the study of adsorption in HSE06+D4 (starting from r²SCAN's structures) run on Y₂Ru₂O₇ (yttrium ruthenate) in Fd3̄m, cubic, (110) slab finished: energy change on hydrogen adsorption using the HSE06 hybrid functional with Grimme's D4 dispersion = -1.48 eV
DFT-HSE06 run on cuprite (copper(I) oxide) finished: net spin moment = 0.00 μB per atom